Calculated properties

formula & space group & case & functional & result \\
\hline
Y$_{4}$Bi$_{3}$ & I$\bar{4}$3d & neutral Bi on the Y site (Bi$_\text{Y}$), supercell size: 28 atoms & DFT-LDA & DOS near E$_{F}$ (about ±0.4 eV) 0.848 states/eV per atom \\
Mg$_{14}$NiSn & Amm2 & - & HSE06 hybrid DFT & DOS near E$_{F}$ (about ±0.4 eV) 0.331 states/eV per atom \\
SrAuP & P$\bar{6}$m2 & Ag dopant on an Au site (Ag$_\text{Au}$), with 12.5% silver & OFR2 & DOS near E$_{F}$ (about ±0.4 eV) 0.220 states/eV per atom \\
Sr$_{2}$Au$_{2}$Ge$_{3}$ & P2$_{1}$/m & neutral interstitial Au (Au$_\text{i}$), supercell size: 28 atoms & r²SCAN+SOC & DOS near E$_{F}$ (about ±0.4 eV) 0.313 states/eV per atom \\
Zr$_{17}$ZnO$_{18}$ & R3 & - & HSE06 hybrid DFT & DOS near E$_{F}$ (about ±0.4 eV) 0.204 states/eV per atom \\
Sr2MgZn & R3m & - & rVV10 & DOS near E$_{F}$ (about ±0.4 eV) 0.972 states/eV per atom \\
NbW & P4/nmm & - & GGA-PBEsol & DOS near E$_{F}$ (about ±0.4 eV) 0.650 states/eV per atom \\
Pd$_{3}$Pt$_{3}$AlIn & C2/m & - & GGA-PBEsol & DOS near E$_{F}$ (about ±0.4 eV) 0.729 states/eV per atom; polycrystalline shear modulus in the Voigt-Reuss-Hill approximation 68.59 GPa; Hill Young's modulus E$_{H}$ 185.6 GPa; frequency of the highest optical mode at Γ in the computed cell 228.3 cm^-1; Pd$_{6}$AlIn–Pt$_{6}$AlIn mixing energy (Fm$\bar{3}$m endmembers as reference) -4.849 meV per atom; VRH Poisson's ratio 0.353 \\
Mo3Al2C & P4132 & Zr substituting for Mo, 1 in 12 & HSEsol & DOS near E$_{F}$ (about ±0.4 eV) 0.415 states/eV per atom \\
NbTe2Se & Pm & - & TM & DOS near E$_{F}$ (about ±0.4 eV) 0.481 states/eV per atom \\
MnPdNi$_{4}$ & F$\bar{4}$3m & neutral N at an interstitial site (N$_\text{i}$), supercell size: 24 atoms & optB88-vdW & DOS near E$_{F}$ (about ±0.4 eV) 1.217 states/eV per atom; spin polarization ratio near the Fermi energy -13.14 %; highest spin magnetic moment among all atomic sites 3.603 μ_B \\
Pt$_{2}$SSe$_{2}$Te & Cm & I dopant on a S site (I$_\text{S}$) (site 1 of 2), substituted fraction x = 1/6 & r2SCAN meta-GGA & DOS near E$_{F}$ (about ±0.4 eV) 0.261 states/eV per atom \\